{"compound": "tungsten on the gallium site with added fluorine near the interface of a-Al2O3 on a-InGaZnO4", "system": "in the amorphous InGaZnO4, 2.4 Å away from interface 1", "method": "HSE06", "remark": "one site in one model; includes a wider rearrangement of the stack; not checked against measurements", "binding energy versus interstitial F 6.3 Å into amorphous InGaZnO4, positive if bound, p-type limit with E_F at the a-InGaZnO4 VBM [eV]": 1.70}